Simulation summary

## CuPt₅Mn₆ in No. 47, biaxial ε_∥ = -1.6%, (010) plane
PBE results
V/N: 14.7 Å³/atom

## Cu₃Pt in No. 123
LDA results
V/N: 12.0 Å³/atom